DFT results

H4MgZnO4 in C2/m; PBE+D3(BJ); average nearest-neighbor distance at the 6-coordinate Zn site 2.133 Å
B1 Na1 O3 Zn1 in C2/c; r²SCAN; average nearest-neighbor distance at the 6-coordinate Zn site 2.109 Å